Formula; Symmetry; Theory; n-type Fermi-level pinning position below the conduction band edge [eV]; VBM-referenced Fermi energy at the hole-doping limit [eV]
AgCuAl2Te2Se2; C2; the study of doping limits (r2SCAN+rVV10, against HSE06's band edges); 0.98; 0.04